Calculations on Cl substituting for Al at the Σ7 (321)[-111] symmetric tilt grain boundary in CsCl-type NiAl (substituting for Al 0.5 Å from the boundary plane, one solute atom per 0.92 nm²) with DFT (r2SCAN) (remark: not checked against measurements; the solute relaxes over 1 Å off that site) yield a solute binding energy relative to a substitutional site in bulk NiAl, negative if bound of -1.68 eV.